β-SnTe, -2.25% uniaxial strain along [001]
functional: DFT-PBEsol
strain energy: 7.476 meV atom⁻¹
tension-positive uniaxial stress: -3.584 GPa